At the PBE level, chalcopyrite GaAgSe₂ (110) (6.4 Å film) shows an electron affinity of 4.15 eV.

At the PBEsol+D3(BJ) level, a sheet of BiSb3Se2Te4 (Cm) (1 layer) shows an electron affinity of 4.37 eV.

At the LDA level, a (112̄0) slab of In₂AlSb₃ (indium aluminum antimonide) (#156) (9.1 Å film) shows an electron affinity of 3.91 eV.

According to LDA+U, ordered Hf₀.₅Ti₀.₅O₂ (001) (#4) (15.2 Å film) has an electron affinity of 1.47 eV.

At the r2SCAN level, a (100) slab of HfPtGe₂ (hafnium platinum germanide) (#31) (3.8 Å film) shows an electron affinity of 4.12 eV.

According to PBE, a (001) slab of YNbO₄ (yttrium niobium oxide) (#13) (5.3 Å film) has an electron affinity of 2.97 eV.

At the PBE+D4 level, ordered InP₀.₅As₀.₅ (112̄0) (#160) (6.4 Å film) shows an electron affinity of 4.37 eV.

At the PBE+D3(BJ) level, neutral V(Sn) in a sheet of Sn₂GeSe₆ (27-atom cell) (remark: doubtful) shows an electron affinity of 4.92 eV.

According to HSE06, corundum-type In₂O₃ (0001) (#167) (7.3 Å film) has an electron affinity of 4.68 eV. In the lab, In2O3 (Ia-3) shows an electron affinity of 4.45 eV.

According to HSEsol, AuPS₄ (100) (#82) (9.8 Å film) has an electron affinity of 5.22 eV.

According to revPBE, a (001)-oriented film of PbSe (lead selenide) (about 9 Å thick, with Ba for the outermost Pb) has an electron affinity of 2.23 eV.

According to PBEsol, the (11-20) surface of InBPAs (P3m1) (7.4 Å film) has an electron affinity of 4.19 eV.

At the PBE level, α-quartz SiO₂ (0001) (9.2 Å film) shows an electron affinity of 4.77 eV. When SiO2 (phase not stated) is measured, the electron affinity is 0.9 eV.

According to PW91, the (010) surface of ScIn2Cu3O6 (C2/m) (4.9 Å film) has an electron affinity of 3.79 eV.

At the PBEsol level, ordered Ga₀.₅Al₀.₅P (112̄0) (#156) (5.7 Å film) shows an electron affinity of 4.63 eV.

According to HSE06, a (010) slab of ScAl₅N₆ (scandium aluminum nitride) (#12) (13.2 Å film) has an electron affinity of 3.42 eV.